Calculated properties

compound; space group; system; theory; remark; result
Cu3Ag; I4/mmm; -; r2SCAN meta-GGA; -; E_form 0.10 eV/atom
rhombohedral In5Ga2AsSb6; R3m, rhombohedral; -; GGA-PBEsol; -; frequency of the lowest Γ-point optical mode (negative values denote imaginary frequencies) 20.80 1/cm
monoclinic Al2SeS; Cm, monoclinic; -; PBEsol+D3; doubtful: it includes the strain energy of another functional's geometry; E_form -0.72 eV/atom
monoclinic KRbIn2As2O; Cm, monoclinic; -; r2SCAN meta-GGA; -; frequency of the lowest Γ-point optical mode (negative values denote imaginary frequencies) 66.47 1/cm
Mg2Al2S2Se3; P-3m1; -1.5% uniaxial strain along [1-100]; TASK; -; theoretical smallest direct gap 3.315 eV
tetragonal Mg-Zn-Y-Mn compound Mg3Zn3Y4Mn2; I4/mmm, tetragonal; -; HISS; -; "average DOS within approximately ±0.4 eV of the Fermi level 0.408 states/eV per atom; spin polarisation near the Fermi level -23.77 %; highest spin moment of any atom 4.665 μB"
rhombohedral scandium indium nitride (ScInN2); R3m, rhombohedral; -; AM05; -; hole effective mass (harmonic mean over directions) 0.934 m_0
monoclinic nickel magnesium antimonide (Ni4MgSb); C2/m, monoclinic; on the lattice of Ni4ZnSb; HSE06 hybrid DFT; -; average DOS within approximately ±0.2 eV of the Fermi level 0.382 states/eV per atom